First-principles data

When ordered Cd0.25Mg0.75S0.625Te0.375 in P3m1 is calculated with PET-MAD-S 1.6 (machine-learned potential), the bulk modulus is 48 GPa.